Simulation summary

r2SCAN gives the (11-20) face of LaPbSbO6 (space group P312, No. 149) (5.5 Å slab) a calculated smallest direct gap of 1.960 eV.